First-principles data

rev-vdW-DF2 gives CH3CHC adsorbed on Ir(211) (remark: this method missed its lab check) an E_form using CH₄ gas and H₂ gas as references of 1.75 eV.
r2SCAN+rVV10 predicts that Cr(CO)₆ on Si₀.₅Ge₀.₅(100)-(2×1):H, one H on every dimer atom (coverage 0.82 per nm², intact) (remark: one random arrangement of the alloy) has a min. nonbonded d(C···H), C in adsorbate, H in surface of 2.76 Å.
r2SCAN on HSE06 geometries predicts that Si on Ga's site next to a vacancy of Ga in wurtzite GaN (P63mc) (charge -1, spin 1/2, about C1 symmetry, nucleus: N with 4 Ga at 1.94 to 1.96 Å, 2.97 Å from the atom with the most spin) (remark: in a test radical the isotropic part was over 25% off the all-electron value) has a ¹⁴N isotropic hyperfine coupling constant of 4.99 MHz and a ¹⁴N dipolar HFCC A_dip (A∥ = A_iso + 2A_dip) of 2.16 MHz.
ωB97X-D3(BJ) predicts that gaseous GaMe(tBu)⁺ (singlet, cation of: (tert-butyl)(methyl)gallium) has a ZPE of 4.289 eV.
transition-state theory on PBE0-D3(BJ) predicts that the gas-phase reaction B(OiPr)3 + H2S → B(OiPr)2(SH) + iPrOH (remark: not checked against measurements; the barrier from the reactants' complex may be much higher) has a log10 of the rate per molecule in s⁻¹ at a co-reactant partial pressure of 100 Pa and 200 °C of -9.2, a log10 of the rate per molecule in s⁻¹ at a co-reactant partial pressure of 100 Pa and 300 °C of -7.2 and a log10 of the rate per molecule in s⁻¹ at a co-reactant partial pressure of 100 Pa and 400 °C of -5.8.
harmonic transition-state theory on rev-vdW-DF2 gives the SiCl₂CH₂CHCH₂* fragmentation step giving CH₂CHCH₂* + SiCl₂* on a NiSi(111) slab with an Ni/Si mixed termination (remark: this method missed its lab check on barriers; the saddle has no imaginary mode on a rigid slab) a log10 of the rate constant of the forward reaction in s⁻¹ at 200 °C of -1.8, a log10 of the rate constant of the forward reaction in s⁻¹ at 300 °C of 0.8, a log10 of the rate constant of the forward reaction in s⁻¹ at 400 °C of 2.6 and a log10(k_rev/s⁻¹) at 300 °C, per site at unit coverages of -3.1.
harmonic transition-state theory on r2SCAN+rVV10//rev-vdW-DF2 predicts that the elementary step *SiIN(C(CH₃)(NCH(CH₃)₂))(CH(CH₃)₂) → *iPr-amd + *SiI on δ-Ni₂Si(100) (Ni-terminated, axes b < a < c) (iPr-amd: N,N'-diisopropylacetamidinate) (remark: the same calculation in rev-vdW-DF2 missed its lab check on barriers; a bond is so stretched that an adsorbate may be little more than its pieces; the surface itself rearranges; the barrier may be too low, as DFT didn't follow the whole path) has a log10(k_rev/s⁻¹) at 300 °C, per site at unit coverages of 4.6.
r²SCAN gives interstitial Ti in monoclinic ZrO2 (P21/c) a QTAIM charge of the Ti atom with the defect in the +4 charge state of 2.20 e, a QTAIM charge of the Ti atom with the defect in the +3 charge state of 1.96 e, a QTAIM charge of the Ti atom with the defect in the +2 charge state of 1.71 e, a QTAIM charge of the Ti atom with the defect in the +1 charge state of 1.46 e, a QTAIM charge of the Ti atom with the defect in the -1 charge state of 1.24 e and a QTAIM charge of the Ti atom with the defect in the -2 charge state of 1.19 e.
r2SCAN + spin-orbit coupling gives α-MgPd3 (I4/mmm) (r2SCAN structure) a G/A (ballistic) across (001) of 0.372 ×10¹⁵ S/m², a G/A (ballistic) across (100) of 0.605 ×10¹⁵ S/m², a G/A (ballistic) across (110) of 0.610 ×10¹⁵ S/m², a G/A (ballistic) across (101) of 0.598 ×10¹⁵ S/m² and a G/A (ballistic) across (111) of 0.606 ×10¹⁵ S/m².
ωB97M-V//r2SCAN+rVV10 gives the etch step (*Si)3SiF + HF(g) + HF(g) → (*Si)2SiF2 + *SiH + HF(g) (HF breaking the Si-Si back bond, with a second HF as the proton's relay) on Si(111) with one H on each top Si atom (1.15 nm² cell) (remark: r2SCAN+rVV10 missed its lab check on barriers) an activation energy from the adsorbed state of 2.12 eV, an energy of the transition state relative to the isolated reactants of 1.44 eV and a reverse activation energy from the adsorbed products of 2.33 eV.
ωB97M-V/SMD//B3LYP-D4 with 12 explicit outer waters predicts that NO₃⁻ binding to [In(H₂O)₆]³⁺ in water (giving [In(NO₃)(H₂O)₅]²⁺ + H₂O) (ligand, in any protonation state: nitrate) (remark: this method missed its lab check; the method's mean absolute error on like measurements is 1.8 log units) has a log stability constant (log₁₀ K) at 25 °C of -1.1 and a standard-state reaction Gibbs free energy (25 °C) of 6.4 kJ/mol.
r²SCAN predicts that Ru-Al divacancy in Ru2Al3 (I4/mmm) (remark: not checked against measurements; a lower path may exist; uses lower magnetic states in which it wasn't relaxed) has a migration volume ΔVm along [001] of -1.9 Å3, a harmonic TST attempt frequency (Vineyard) for hops along c of 19 THz and a magnitude of the imaginary frequency at the saddle point along c of 3.1 THz.
ωB97M-V/SMD//B3LYP-D4 gives the second transition state in the aqueous cleavage of the Ge-O bond of Ge(OH)3-OGe(OH)3 (a cluster model of GeO2) by water (helped by NH3) (3 further explicit waters, etchant at 1 mol/L, associative path; at this point: Ge-O breaks) a Ge–O(leaving group) Wiberg bond index of 0.16, an IAO charge on the central Ge atom of 1.74 e and an IAO-derived partial atomic charge on the O being displaced of -0.99 e.
one-shot HSE06 on r2SCAN+rVV10 orbitals and geometries predicts that a freestanding (001)-oriented brookite (Pbca) TiO₂ film 4 cation layers thick (indexed on a 9.2 × 5.4 × 5.1 Å cell, bare) (remark: not checked against measurements; the k-mesh can miss a band edge) has an E_vac − E_VBM averaged over both surfaces of 7.95 eV.
LDA on r2SCAN+rVV10 geometries predicts that the 180° domain wall parallel to (101̄0) in Al₀.₆₆₇Mg₀.₁₆₇Zr₀.₁₆₇N (wurtzite, P6_3mc) (the zigzag inversion boundary IDB*, one random arrangement of 216 sites) (remark: not checked against measurements) has a domain wall formation energy per unit area of 169 mJ/m² and an average activation energy per unit wall area for moving a flat domain wall by one step of 290 mJ/m².
r²SCAN predicts that In migration by the vacancy mechanism in C54 TiSi2 (Fddd) (path: the lowest for long-range travel along one line, on Ti's site, paired with a vacancy of Ti) (remark: a rival form or path lies close; not checked against measurements) has a ΔVm (> 0 if the migration barrier rises under compression) of 9.6 Å3, a rate of change of the diffusion barrier with equibiaxial tensile strain in the (001) plane of -157 meV/% and a strain derivative of the migration barrier for uniaxial stress along [100] (tensile strain positive) of -66 meV/%.
r2SCAN ΔSCF on r2SCAN+rVV10 geometries predicts that an N atom (in C6H14NSi; bonded to 2 C and Si; accepting an H bond from O) of the adsorbed product of the step O-H* + SiMe3(NC4H8) → O-SiMe2(NC4H8)* + CH4 on amorphous SiO₂ surface with OH at an areal density of 4.1 nm⁻² (coverage 0.69 per nm²) (remark: its lab check passed, but had no case like this; one small patch, and a learned potential made the glass; the surface is metastable, as it has a lower form; the product may have lower forms) has a BE(N 1s) relative to E_vac of the surface prior to adsorption (single-line experimental calibration) of 404.20 eV.
transition-state theory on ωB97M-V//r2SCAN+rVV10 predicts that the reaction [C4H10O3Si]H* + HfCp(NMe2)3 → [C4H10O3Si]Hf(C5H5)(NMe2)2* + HNMe2 (HfCp(NMe2)3 = (cyclopentadienyl)tris(dimethylamido)hafnium) at a full inhibitor layer of butyltrihydroxysilane (bound by Si(nBu)(OH)3 + OH* → SiC4H11O3* + H2O; 4.2 per nm²), less one molecule per cell, on a-HfO₂ slab with 6.7 surface OH per nm² (1.19 nm² cell, gas at 10 Pa) (remark: not checked against measurements; an unconfirmed saddle; one patch of a glass that a learned potential made; the reference layer relaxed to a lower form; the separated products may be too high; with estimated vibrations) has a log10(r_net / s⁻¹) per site at 150 °C, competing reactions neglected of 4.0, a log10(r_net / s⁻¹) per site at 250 °C, competing reactions neglected of 3.0 and a log10(r_net / s⁻¹) per site at 350 °C, competing reactions neglected of 1.8.
rev-vdW-DF2 gives Al(CH₃CH(CH₂)CH₃)3Br on Al-terminated Al₃Ti(110) a shortest Br-Al distance (adsorbate Br, surface Al) of 2.53 Å, an Al–Br bond length in the adsorbate of 2.58 Å, a largest Al-C bond length inside the adsorbate of 2.04 Å and a d_max(C-C) within the adsorbate of 1.54 Å.
PBEsol ΔSCF on HSE06 geometries gives an O atom (bonded to 2 Al at 1.73 to 1.74 Å with an angle of 104°; 5.4 Å into the amorphous Al2O3 from the interface) in a stack of a-Al₂O₃ on a-SiO₂ (remark: atoms' shifts narrowly missed their lab check; one small model of the interface) an O 1s CLS vs. mean BE inside a-Al₂O₃ of -1.01 eV, an O 1s binding-energy shift in the initial-state approximation, referenced to the mean line inside the amorphous Al₂O₃ layer of -0.75 eV and a total minus initial-state O 1s core-level shift (both relative to the mean line inside the amorphous Al₂O₃) of -0.26 eV.
scalar-relativistic r2SCAN gives an isolated neutral Sn–Sn atom pair (lowest electronic state found, classical scattering by the repulsive part of the potential, by centre-of-mass energy) (remark: not checked against measurements) a momentum-transport cross section for collisions at 100 eV of 5.43 Å², a momentum-transport cross section for collisions at 300 eV of 3.59 Å², a momentum-transport cross section for collisions at 1000 eV of 2.05 Å² and a momentum-transport cross section for collisions at 3000 eV of 1.11 Å².
GGA-PBEsol predicts that the Ge_Sb defect in zinc-blende gallium antimonide (charge -1) (remark: the host's gap nearly or wholly closes in this functional) has a diagonal element of the isotropic on-site force-constant matrix of Ge of 9.9 eV/Å².
B2GP-PLYP-D3(BJ)//ωB97X-D3(BJ) predicts that the gas-phase dissociative electron attachment e⁻ + AlH2(SMe) → AlH(SMe)⁻ + H (remark: not checked against measurements) has a thermochemical threshold at 0 K of 2.07 eV.
r2SCAN+rVV10 predicts that the reaction Si-H + HF → Si-F + H2 of one molecule with one Si-H bond in Si₅₂N₅₆H₁₆ model of Si-rich a-SiN:H with 13% hydrogen content (at one 1.47 Å bond picked as typical, with the attacked Si bonded to 1 H and 3 N, and the leaving H to 1 Si) (remark: barely checked against measurements; the glass is a bond-switching model; probably about 0.2 eV too low, to judge by coupled cluster on molecules) has a transition state energy ETS (referenced to the free gas and pristine glass) of 1.05 eV and an activation energy relative to the molecule's lowest-energy state next to the bond of 0.90 eV.